1. ordered Zr$_{0.5}$Ti$_{0.5}$Si$_{2}$(110) (space group #12), t$_{film}$ = 7.0 Å: DFT-PBE (remark: doubtful: it includes the strain energy of another functional's geometry) surface energy σ 1.87 J/m2